Simulation summary

At the optB88-vdW//rev-vdW-DF2 level, CH₃NC(CH₂)NCH₂* → CH₃NCCH₂* + CH₂N* on Si-terminated NiSi₂(111) (remark: the same calculation in rev-vdW-DF2 missed its lab check) shows an energy barrier for the surface reaction from the adsorbed initial state of 0.99 eV.
At the r2SCAN+rVV10//rev-vdW-DF2 level, the reaction CH2CH* → C2H2* + H* on Al-terminated Al3Ta(110) (remark: the same calculation in rev-vdW-DF2 missed its lab check) shows an energy barrier for the surface reaction from the adsorbed initial state of 1.02 eV.
According to optB88-vdW//rev-vdW-DF2, breaking of the H–O bond of surface-bound OH, giving H* and O*, on Mo(110) predosed to 8.0 O per nm² (slab cell with a surface area of 1.12 nm²) (remark: the same calculation in rev-vdW-DF2 missed its lab check on clean surfaces' barriers; the layer rearranges into a higher form than its reference, and a lower one may exist) has an energy barrier for the surface reaction from the adsorbed initial state of 1.20 eV, a reverse activation barrier from the separately adsorbed products of 1.79 eV and a difference in gas-referenced transition-state energy between the covered and clean surfaces (covered − clean) of 0.74 eV.
At the optB88-vdW//rev-vdW-DF2 level, the loss of one H atom from adsorbed H₂O to the Rh(111) surface, leaving OH* and H* (remark: the same calculation in rev-vdW-DF2 missed its lab check) shows an energy barrier for the surface reaction from the adsorbed initial state of 0.95 eV and a transition-state energy relative to the gas-phase reactant of 0.44 eV.